DFT results

Within SevenNet-0 (machine-learned potential), AlMgBa$_4$ (space group P4/mmm) (on the lattice of Ba4MgIn) (remark: without LO-TO splitting) is found to have a highest phonon wavenumber at q = 0 (without LO–TO splitting) of 151 cm-1.

Within r²SCAN, ordered Mg$_{0.25}$Cd$_{0.5}$Zn$_{0.25}$Te (space group I$\bar{4}$) is found to have a lowest optical phonon frequency at Γ (imaginary shown as negative) of 42.72 cm-1, an isotropic average of the lattice thermal conductivity tensor at 300 K of 5.198 W/(m·K), a lattice thermal conductivity perpendicular to the c axis at 300 K of 5.278 W/(m·K), a lattice thermal conductivity κ$_L$ along c at 300 K of 5.038 W/(m·K) and an average κ$_L$ at 300 K (isotopically pure) of 5.288 W/(m·K).

Within HSE, Sn2Ge3S2Te3 (space group Cm) (+0.5% uniaxial strain along [100]) is found to have a mean transverse strain ε$_{trans}$ of -0.096 %.

Within rVV10, Pt3SSe4Te (space group No. 156) (+2% isotropic strain within the (0001) plane) is found to have a volume of 22.2 Å^3/atom.

AlPtHf (space group P6$_3$/mmc) was studied in HISS, where its computed bandgap energy equals 0.00 eV.

Within TPSS, RbSbO$_2$ (space group C2/c) (remark: doubtful: it includes the strain energy of another functional's geometry) is found to have a formation energy of -1.56 eV atom⁻¹.

Within GGA-PBEsol, KCsLiVTe4 (space group I-4) is found to have a lowest optical phonon frequency at Γ (imaginary shown as negative) of 20.44 cm-1.

AuPtCa$_2$ (space group Fm$\bar{3}$m) was studied in GGA-PBEsol, where its DOS within ~0.2 eV of E$_F$ equals 0.464 states/eV per atom, its avg. Fermi velocity v$_F$ equals 7.017 10⁵ m/s, its VRH shear modulus G equals 28.93 GPa, its polycrystalline Young's modulus (Hill) equals 76.05 GPa, its stiffness matrix element C11 equals 98.12 GPa and its stiffness matrix element C12 equals 53.41 GPa.

Within GGA-PBEsol, Y2ScAg (space group P4mm) is found to have a DOS within ~0.2 eV of E$_F$ of 1.479 states/eV per atom, an avg. Fermi velocity v$_F$ of 2.278 10⁵ m/s, a VRH shear modulus G of 23.08 GPa, a polycrystalline Young's modulus (Hill) of 60.71 GPa, a stiffness matrix element C11 of 83.06 GPa and a stiffness matrix element C12 of 34.86 GPa.

VW$_3$NbC$_5$ (space group P3m1) was studied in r²SCAN, where its intrinsic resistivity at 300 K equals 57.9 micro-ohm cm.

InScLaN$_3$ (space group Imm2) was studied in r²SCAN, where its electron effective mass equals 0.25 m0.

Mn$_2$SiSe$_4$ (space group Cmmm) was studied in HISS (remark: doubtful), where its computed minimum vertical band gap equals 1.637 eV.

Within GGA-PBEsol, Tl3In2Cl2Br3 (space group Cm) (remark: doubtful: the cell and its end members may not have kept one structure) is found to have an enthalpy of mixing ΔH$_{mix}$ from the C2/m end members Tl$_5$Cl$_2$Br$_3$ and In$_5$Cl$_2$Br$_3$ of 0.231 meV atom⁻¹.

Within r²SCAN, CdZn$_2$Ge$_3$As$_6$ (space group C2) is found to have a volume of 23.5 Å^3/atom.

NbSc$_2$KO$_6$ (space group C2/m) (on the lattice of KY2NbO6) was studied in r2SCAN+D3(BJ), where its ⟨ε$_∞$⟩ equals 4.117 and its long-wavelength index of refraction (isotropic average) equals 2.029.

ZrSnSe2Te2 (space group P3m1) was studied in vdW-DF2, where its DOS within ~0.2 eV of E$_F$ equals 0.322 states/eV per atom.

Within DFT-LDA, hafnon (HfSiO$_4$) is found to have a computed minimum vertical band gap of 5.585 eV.

Al$_2$GaTl$_2$N$_5$ (space group I$\bar{4}$m2) was studied in GGA-PBEsol, where its volume equals 13.1 Å^3/atom.

Within r²SCAN, PbAg$_2$Se$_2$O$_8$ (space group R$\bar{3}$m) is found to have a lowest optical phonon frequency at Γ (imaginary shown as negative) of -105.3 cm-1, a ⟨ε$_∞$⟩ of 3.983, a long-wavelength index of refraction (isotropic average) of 1.996 and an optical anisotropy Δn (n$_e$ − n$_o$) of 0.012.

Within HSE, RbGeAs (space group P3m1) (on the lattice of KGeAs) is found to have a computed minimum vertical band gap of 0.569 eV.

SnCdCu$_2$STe$_3$ (space group Cm) (at 0.5 GPa) was studied in r²SCAN (remark: without LO-TO splitting), where its highest phonon wavenumber at q = 0 (without LO–TO splitting) equals 292 cm-1.

Within DFT-LDA, GeSi$_2$ (space group Imma) (-2% biaxial strain in the (001) plane) is found to have a strain energy per atom of 8.733 meV atom⁻¹ and an average in-plane stress (σ$_{xx}$ + σ$_{yy}$)/2 (tensile > 0) of -3.475 GPa.

Within sX-LDA, rock-salt NiO (remark: not the ground state) is found to have a computed bandgap energy of 4.48 eV. Experimentally, it has a band gap of 4.2 eV (probably from optical gap).

Within r²SCAN, ordered InAs$_{0.75}$Sb$_{0.25}$ (space group R3m) (-1% biaxial strain in the (0001) plane) is found to have an out-of-plane strain ε$_⊥$ for the (0001) orientation of 0.594 %.